DFT results

methyl-functionalized amorphous SiO2 (model of SiOCH) with 2.8 Si-CH3/nm² and 1.4 OH/nm², reaction Ru(tmm)(CO)3 → Ru(tmm)(CO)2* + CO (Ru(tmm)(CO)3 = tricarbonyl(trimethylenemethane)ruthenium) at a full inhibitor layer of HCOOH (bound by HCOOH + OH* → CHO2* + H2O; 1.4 per nm²), 1.45 nm² supercell by optB88-vdW//r2SCAN+rVV10 (remark: not checked against measurements; an unconfirmed saddle; one patch of a glass that a learned potential made; the slab may have a lower form) -> transition-state energy (relative to the separated reactants) 1.02 eV, activation barrier (from the adsorbed state) 1.68 eV, shift of the transition-state energy by the inhibitor (inhibited less uninhibited surface, each at its best site) 0.07 eV